an O vacancy with added 2 F near the interface of HfO2/SiO2 on Si(001) (model 2) (0.0 Å into the Si from interface 1, the upper (001) face of Si against SiO2) was studied in DFT (r2SCAN) (remark: one site in one model; one charge is only metastable; the same calculation in HSE06 missed its lab check), where its E(+2/0) − E_V, with E_V of Si equals -0.42 eV and its E(+1/0) − E_V, with E_V of Si equals -0.96 eV.